Simulation summary

1. amorphous SiO2 with 4.1×10¹⁴ OH/cm², reaction O-H* + HfCp(OMe)3 → O-Hf(C5H5)(OMe)2* + MeOH (HfCp(OMe)3 = (cyclopentadienyl)trimethoxohafnium), 1.45 nm² slab cell, gas phase at 10 Pa: transition-state theory on r²SCAN+rVV10 (remark: this method missed its lab check on sticking probabilities; one patch of a glass that a learned potential made; the slab has a lower form) log10 of the site-normalised net rate (s⁻¹) at 150 °C, parallel reactions not considered 4.1, log10 of the site-normalised net rate (s⁻¹) at 250 °C, parallel reactions not considered 4.1, log10 of the site-normalised net rate (s⁻¹) at 350 °C, parallel reactions not considered 3.5, log10 of the site-normalised net rate (s⁻¹) at 450 °C, parallel reactions not considered 2.4